Calculated properties

| Crystal | Symmetry | Theory | DOS within ~0.2 eV of EF [states/eV per atom] |
|---|---|---|---|
| TaNiB | Cmcm | HSE06 | 0.230 |